Simulation summary

According to PBEsol, W diffusion along the Σ7 (0001) twist grain boundary in hcp Ru (remark: the same calculation in r2SCAN missed its lab check) has a migration barrier of the pair of substitutional W and a vacancy on Ru sites (along [3-1-20]) of 1.78 eV and a migration barrier of the pair of substitutional W and a vacancy on Ru sites (along [-15-40]) of 1.78 eV.